Simulation summary

1. 6H-ZnS, (10-10) surface, 10.8-Å-thick slab: r²SCAN IP 5.30 eV [experiment: ZnS (phase not stated): ionisation energy = 7.5 eV (photothreshold)]
2. SrCl2, (010) film, about 13 Å thick, with Br for the outermost Cl: PBEsol IP 7.19 eV